Simulation summary

Within HISS, an Al atom occupying a Ga lattice site neighboring a Be atom occupying a Ga lattice site in wurtzite GaN (space group No. 186) (N↑ − N↓ equivalent to 1 μB at q = 0 and 0 μB at q = -1) is found to have a mass-weighted displacement ΔQ between the charge states (0/-1) of 2.86 amu^½ Å and a largest displacement of an atom between the charge states (0/-1) of 0.48 Å.

Within HISS, a Ge atom occupying a Si lattice site neighboring a C vacancy in 4H-SiC (hexagonal Si site plus cubic (k) C site, M(q = +1) = 1 μ_B, M(q = 0) = 0 μ_B) is found to have a mass-weighted displacement ΔQ between the charge states (+1/0) of 2.07 amu^½ Å and a largest displacement of an atom between the charge states (+1/0) of 0.17 Å.

An Ag atom occupying a Hf lattice site in HfZrO4 (space group No. 7) (N↑ − N↓ equivalent to 1 μB at q = -2 and 0 μB at q = -3) was studied in r²SCAN, where its mass-weighted displacement ΔQ between the charge states (-2/-3) equals 1.78 amu^½ Å and its largest displacement of an atom between the charge states (-2/-3) equals 0.15 Å.

Within HISS, Cl on O's site in monoclinic ZrO2 (space group P21/c) (on the O site with 3 Zr neighbours at a mean 2.09 Å, net spin 1 μB at charge 0 and 0 μB at charge -1) is found to have a mass-weighted displacement ΔQ between the charge states (0/-1) of 1.50 amu^½ Å and a largest displacement of an atom between the charge states (0/-1) of 0.13 Å.

Within DD-r²SCAN, Sb on Zn's site in ZnTe (space group F-43m) (net spin 1 μB at charge +2 and 0 μB at charge +1) is found to have a mass-weighted displacement ΔQ between the charge states (+2/+1) of 2.40 amu^½ Å and a largest displacement of an atom between the charge states (+2/+1) of 0.08 Å.

Within DD-r²SCAN, substitutional Be neighboring substitutional O in cubic diamond (C) (N↑ − N↓ equivalent to 0 μB at q = 0 and 1 μB at q = -1) is found to have a mass-weighted displacement ΔQ between the charge states (0/-1) of 1.52 amu^½ Å and a largest displacement of an atom between the charge states (0/-1) of 0.28 Å.

A N atom occupying an As lattice site neighboring H at an interstitial site in ZB GaAs (net magnetization 1 μB (q = 0), 0 μB (q = -1), metastable geometry for q = 0) was studied in r²SCAN, where its mass-weighted displacement ΔQ between the charge states (0/-1) equals 11.49 amu^½ Å and its largest displacement of an atom between the charge states (0/-1) equals 1.17 Å.

An Os atom occupying an Al lattice site in wurtzite AlN (N↑ − N↓ equivalent to 1 μB at q = +2 and 0 μB at q = +1) was studied in HSE, where its mass-weighted displacement ΔQ between the charge states (+2/+1) equals 1.57 amu^½ Å and its largest displacement of an atom between the charge states (+2/+1) equals 0.09 Å.

A Ti atom occupying a Ga lattice site in 3C-GaP (N↑ − N↓ equivalent to 0 μB at q = +1 and 1 μB at q = 0) was studied in r²SCAN, where its mass-weighted displacement ΔQ between the charge states (+1/0) equals 1.07 amu^½ Å and its largest displacement of an atom between the charge states (+1/0) equals 0.04 Å.

An Al atom occupying a Si lattice site neighboring F at an interstitial site in quartz (SiO2) (space group No. 154) (N↑ − N↓ equivalent to 0 μB at q = 0 and 1 μB at q = -1) was studied in HISS (remark: the same atoms are lower as another defect), where its mass-weighted displacement ΔQ between the charge states (0/-1) equals 10.13 amu^½ Å and its largest displacement of an atom between the charge states (0/-1) equals 1.88 Å.

Within r²SCAN, a N atom occupying an O lattice site in zircon-type HfSiO4 (N↑ − N↓ equivalent to 0 μB at q = +1 and 1 μB at q = 0) (remark: one charge is never the lowest (negative U); the same atoms are lower as another defect; the spin is unsure) is found to have a mass-weighted displacement ΔQ between the charge states (+1/0) of 5.78 amu^½ Å and a largest displacement of an atom between the charge states (+1/0) of 0.86 Å.

V_O near the SiO2/relaxed Si0.25Ge0.75(001) interface (interface 2, depth 2.9 Å into a-SiO2, 2 silicon neighbors) was studied in HSE (remark: one site in one model; one charge is only metastable; this method missed its lab check; includes rebonding), where its mass-weighted displacement ΔQ between the charge states (+1/0) equals 12.0 amu^½ Å.

Within DD-r²SCAN, a Na atom occupying an In lattice site in zinc-blende InP (N↑ − N↓ equivalent to 0 μB at q = 0 and 1 μB at q = -1) (remark: the spin is unsure) is found to have a mass-weighted displacement ΔQ between the charge states (0/-1) of 11.22 amu^½ Å and a largest displacement of an atom between the charge states (0/-1) of 1.01 Å.

Pt on Si's site next to S on Si's site in diamond cubic Si (space group Fd-3m) (net spin 0 μB at charge +2 and 1 μB at charge +1) was studied in HISS, where its mass-weighted displacement ΔQ between the charge states (+2/+1) equals 1.52 amu^½ Å and its largest displacement of an atom between the charge states (+2/+1) equals 0.10 Å.

Within HSE, interstitial C near SiO2 on the (0001)/(000-1) faces of 4H-SiC, model 3 (interface 2, 4H-SiC C face (000-1) against amorphous SiO2, 0.6 Å into the SiO2, coordinated by 1 C and 1 O at q = +2, by 1 C, 1 H, 1 O and 1 Si at q = -2) (remark: one site in one model; includes a wider rearrangement of the stack; this method missed its lab check; includes rebonding) is found to have a mass-weighted displacement ΔQ between the charge states (+2/0) of 6.6 amu^½ Å.

A Mg atom occupying a Si lattice site neighboring Si on the N site in beta-Si3N4 (space group No. 176) (N site surrounded by 3 Si atoms averaging 1.74 Å away, m_tot(q = -2) = 1 μB, m_tot(q = -3) = 0 μB) was studied in HISS (remark: the pair isn't bound at some charges), where its mass-weighted displacement ΔQ between the charge states (-2/-3) equals 2.59 amu^½ Å and its largest displacement of an atom between the charge states (-2/-3) equals 0.27 Å.

near-interface V_O, amorphous Al2O3 on 1L WSe2 (interface 1, depth 5.8 Å into a-Al2O3, 4 aluminum neighbors) was studied in HSE06+D3(BJ) (remark: one site in one model; a metastable level; this method missed its lab check; includes rebonding), where its mass-weighted displacement ΔQ between the charge states (+1/0) equals 7.3 amu^½ Å.

interstitial H near the interface of amorphous SiO2 on β-Ga2O3(010) (5.3 Å into the β-Ga2O3 from interface 2, bonded to 1 O at charge +1, bonded to 1 O at charge -1) was studied in HSE (remark: one site in one model; the H stays a proton, with its electrons on the stack's own atoms; this method missed its lab check; includes rebonding), where its mass-weighted displacement ΔQ between the charge states (+1/-1) equals 11.1 amu^½ Å.

Within HSE, HfSiO4/Si(001) interface with a nearby oxygen vacancy (in amorphous HfSiO4, 7.1 Å from interface 1 (HfSiO4 on the top Si(001) surface), site bonded to 2 Hf and 1 Si) (remark: one site in one model; one charge is only metastable; a nearby site is lower; a lower state of another sort isn't counted; not converged with the cell's size; a lower structure may be missing; this method missed its lab check; includes rebonding) is found to have a mass-weighted displacement ΔQ between the charge states (+2/+1) of 12.7 amu^½ Å.

Zn on Ga's site next to a vacancy of Ga in InGaZnO4 (space group P2/m) (with its cations ordered, net spin 3 μB at charge +1 and 2 μB at charge 0, in a metastable form at charge +1) was studied in r²SCAN (remark: the same atoms are lower as another defect; one charge would lose its carrier to a band), where its mass-weighted displacement ΔQ between the charge states (+1/0) equals 3.88 amu^½ Å and its largest displacement of an atom between the charge states (+1/0) equals 0.70 Å.

Within DD-r²SCAN, substitutional P neighboring a monovacancy in α-Ge (N↑ − N↓ equivalent to 0 μB at q = -1 and 1 μB at q = -2) (remark: the spin is unsure; depends on the cell's size) is found to have a mass-weighted displacement ΔQ between the charge states (-1/-2) of 1.75 amu^½ Å and a largest displacement of an atom between the charge states (-1/-2) of 0.08 Å.

Within HISS, a Ti atom occupying a Hf lattice site neighboring H at an interstitial site in monoclinic HfO2 (space group No. 14) (net magnetization 1 μB (q = 0), 0 μB (q = -1), metastable geometry for q = 0) (remark: one charge is never the lowest (negative U)) is found to have a mass-weighted displacement ΔQ between the charge states (0/-1) of 4.59 amu^½ Å and a largest displacement of an atom between the charge states (0/-1) of 1.15 Å.

Within HISS, Nb on Al's site in alpha-Al2O3 (space group R-3c) (net spin 1 μB at charge +1 and 2 μB at charge 0) is found to have a mass-weighted displacement ΔQ between the charge states (+1/0) of 1.16 amu^½ Å and a largest displacement of an atom between the charge states (+1/0) of 0.11 Å.

A N atom occupying an O lattice site in bixbyite In2O3 (N↑ − N↓ equivalent to 0 μB at q = +5 and 1 μB at q = +4) was studied in HISS (remark: it has rearranged away from the named sites; an unsure charge correction; the same atoms are lower as another defect), where its mass-weighted displacement ΔQ between the charge states (+5/+4) equals 3.55 amu^½ Å and its largest displacement of an atom between the charge states (+5/+4) equals 0.20 Å.

interstitial H near the interface of SiO2 on relaxed Si0.75Ge0.25(001) (host a-SiO2, depth from interface 2: 5.8 Å, bonded neighbors: 1 O at q = +1, 1 Si at q = -1) was studied in HSE (remark: one site in one model; one charge is only metastable; its depth differs with its charge; this method missed its lab check; includes rebonding), where its mass-weighted displacement ΔQ between the charge states (+1/0) equals 4.9 amu^½ Å.

Within HSE06+D3(BJ), near-interface V_O, amorphous SiO2 on 1L MoS2 (interface 2, depth 7.3 Å into a-SiO2, 2 silicon neighbors) (remark: one site in one model; not converged with the cell's size; this method missed its lab check; includes rebonding) is found to have a mass-weighted displacement ΔQ between the charge states (+2/0) of 32.9 amu^½ Å.

A Sn atom occupying a Mg lattice site in MgO (space group No. 225) (N↑ − N↓ equivalent to 0 μB at q = +2 and 1 μB at q = +1) was studied in r²SCAN (remark: one charge is never the lowest (negative U)), where its mass-weighted displacement ΔQ between the charge states (+2/+1) equals 1.31 amu^½ Å and its largest displacement of an atom between the charge states (+2/+1) equals 0.13 Å.

Within HSE, an Y atom occupying a Ge lattice site in argutite (GeO2) (N↑ − N↓ equivalent to 1 μB at q = 0 and 0 μB at q = -1) is found to have a mass-weighted displacement ΔQ between the charge states (0/-1) of 3.12 amu^½ Å and a largest displacement of an atom between the charge states (0/-1) of 0.25 Å.

Within r²SCAN, a Se atom occupying an O lattice site in β-Ga2O3 (on O bonded to 3 Ga at 1.91 Å on average, magnetization 0 μB per cell at charge +4 and 1 μB per cell at charge +3, not the lowest-energy form at charge +4) (remark: it has rearranged away from the named sites; one charge is never the lowest (negative U); an unsure charge correction) is found to have a mass-weighted displacement ΔQ between the charge states (+4/+3) of 5.34 amu^½ Å and a largest displacement of an atom between the charge states (+4/+3) of 0.45 Å.

A P atom occupying a Si lattice site in ZrSiO4 (space group No. 141) (net magnetization 1 μB (q = 0), 0 μB (q = -1), metastable geometry for q = 0) was studied in HSE (remark: one charge is never the lowest (negative U); it has rearranged away from the named sites), where its mass-weighted displacement ΔQ between the charge states (0/-1) equals 7.24 amu^½ Å and its largest displacement of an atom between the charge states (0/-1) equals 0.99 Å.

A Ca vacancy in cubic CaF2 (N↑ − N↓ equivalent to 0 μB at q = 0 and 1 μB at q = -1) was studied in DD-r²SCAN, where its mass-weighted displacement ΔQ between the charge states (0/-1) equals 7.45 amu^½ Å and its largest displacement of an atom between the charge states (0/-1) equals 1.34 Å.

Within DD-r²SCAN, a B vacancy in cubic BN (net magnetization 2 μB (q = +1), 3 μB (q = 0), metastable geometry for q = +1) (remark: may be a broken-symmetry spin state) is found to have a mass-weighted displacement ΔQ between the charge states (+1/0) of 0.49 amu^½ Å and a largest displacement of an atom between the charge states (+1/0) of 0.06 Å.